Simulation summary

Q: What does HSE06 give for TaNbVN3 [Cm, #8]?
A: The calculated band gap Eg is 0.00 eV.

Q: What does r2SCAN+D3(BJ) give for CaZnOS [P63mc] (+1.5% uniaxial strain along [11-20], other dimensions held)?
A: The strain energy is 1.675 meV atom⁻¹ and the axial stress under uniaxial loading (tensile positive) is 2.075 GPa.

Task: estimate the r2SCAN result for GaSb2BAs4 [P3m1] (on the lattice of GaAl2BAs4) (remark: without LO-TO splitting).
Answer: highest Γ-point phonon frequency 617 1/cm

Q: What does mBJ give for Rb2CsIrO6 [Fm-3m, #225]?
A: The conduction-band effective mass is 2.55 m_e.

Q: What does r2SCAN-L give for Ru4CuPtAl6 [C2/m]?
A: The V/N is 13.4 Å³/atom.

Q: What does HSE06 give for Mo3TeS8 [R-3m, #166]?
A: The net magnetization is 0.33 μ_B/atom.

Q: What does r2SCAN give for Sr3GaO [Pm-3m, #221]?
A: The ΔHf is -1.37 eV atom⁻¹.

Task: estimate the LDA result for BeZnS2 [Pmn21].
Answer: V/N 16.0 Å³/atom